We ran r2SCAN on a neutral O vacancy (next to 3 Cr and 2 Mg) in magnesium chromite (Cmcm, No. 63) (42-atom supercell, referenced to the pure elements) (remark: not the ground state) and found that its formation energy E_f is 5.6 eV. We ran r2SCAN on a neutral Nb vacancy in Hf₂NbAl (P4/mmm, No. 123) (32-atom supercell, referenced to the pure elements) and found that its formation energy E_f is 1.2 eV. When a neutral Si-on-Ge antisite defect (next to 1 Si and 3 Sn) in SnGe₄Si₉ (R3m, No. 160) (42-atom supercell, referenced to the pure elements) is calculated with r2SCAN, the formation energy E_f is 0.0 eV. When a neutral H interstitial in TiNb₂Al₂ (P4/mbm, No. 127) (30-atom supercell, referenced to the pure elements) is calculated with r2SCAN+SOC, the formation energy E_f is -1.0 eV. We ran PET-OMAD-S (machine-learned potential) on a neutral Se vacancy (site 4 of 6) in Pt₄SSe₆Te (Cm, No. 8) (24-atom supercell, referenced to the pure elements) (remark: doubtful: it includes the strain energy of another functional's geometry) and found that its formation energy E_f is 1.8 eV. When a neutral As-on-Al antisite defect (next to 4 P) in GaAl₃P₃As (Amm2, No. 38) (32-atom supercell, referenced to the pure elements) is calculated with PBEsol, the formation energy E_f is 2.6 eV. We ran r2SCAN on a neutral Sr-on-Ta antisite (site 1 of 2) in NaSr2Ta3O9 (P-3m1) (45-atom cell, from the pure elements) (remark: doubtful) and found that its formation energy E_f is 0.5 eV. We ran MACE-MPA-0 (machine-learned potential) on a neutral Ti vacancy (site 2 of 2) in HfNbTi₂O₈ (Pmm2, No. 25) (24-atom supercell, referenced to the pure elements) and found that its formation energy E_f is 9.3 eV. We ran PBEsol on a neutral Sn self-interstitial in Sr₅Sn₃ (Fmmm, No. 69) (Sn-rich limit, 32-atom supercell) and found that its formation energy E_f is 0.4 eV. We ran r2SCAN+SOC on a neutral La-on-In antisite (11-fold site) in LaRuIn5 (P4/mmm) (28-atom cell, from the pure elements) and found that its formation energy E_f is 0.0 eV. When a neutral Ag-on-Au antisite defect (site 2 of 2) in Mg₂Sc₂Au₂AgZn (P4̄m2, No. 115) (32-atom supercell, referenced to the pure elements) is calculated with rMS-RPBEl (remark: doubtful: it includes the strain energy of another functional's geometry), the formation energy E_f is 1.1 eV. We ran r2SCAN on a neutral H interstitial in Sc₄Pd₂AgIn (R3̄m, No. 166) (32-atom supercell, referenced to the pure elements) and found that its formation energy E_f is -0.2 eV.